First-principles data

Task: estimate the r2SCAN+rVV10 result for Pt2La2Te (space group P4/mbm).
Answer: unscreened Drude plasma energy 3.14 eV, minimum unscreened plasma energy over polarizations 3.03 eV, energy of the lowest-lying plasmon 13.26 eV, localised surface plasmon Q factor (−ε1/ε2) for 633 nm light 0.01, solar absorptance αs (opaque) 49 % and visible light transmission (VLT) through a 10 nm film 32 %

Task: estimate the DFT (r2SCAN) result for BiTeO4F (space group C2/m).
Answer: band-gap shift per unit pressure -37.7 meV/GPa, calculated band gap volume deformation potential 1.75 eV, calculated direct band gap deformation potential ∂Eg,dir/∂ln V 1.66 eV and B 46.3 GPa

Q: What does r2SCAN+rVV10 give for PuLi2Cl8 (space group C2/m)?
A: The calculated direct gap Eg^dir is 1.21 eV and the calculated fundamental gap including spin–orbit effects is 1.24 eV.

Q: What does DFT (r2SCAN) give for ScTaCo2Sb2 (space group Pmn21)?
A: The single-crystal elastic constant C44 is 79.7 GPa, the single-crystal elastic constant C55 is 78.8 GPa and the single-crystal elastic constant C66 is 103 GPa.

Task: estimate the DFT (r2SCAN) result for Mn6CN2 (space group P-31m).
Answer: magnetic moment 0.0 μB/atom

Q: What does DFT (r2SCAN) give for SrCoRuO5 (space group C2/c)?
A: The paramagnetic Curie temperature θp is -1030 K.

Q: What does r2SCAN+U+rVV10 give for MnHg3O2F6 (space group P-3m1)?
A: The formation enthalpy is -1.7 eV atom⁻¹.

Q: What does r2SCAN shifted to the HSE06 gap give for RaSr2In6O12 (space group P-6)?
A: The threshold energy for direct absorption of 1 per micrometer is 3.69 eV, the calculated absorption onset relative to the band gap is 0.34 eV, the threshold energy for direct absorption of 10 per micrometer is 4.44 eV, the direct absorption coefficient at 589 nm is 0.00 per μm and the ideal solar cell efficiency for a 0.5 μm thick absorber with direct absorption only is 0.8 %.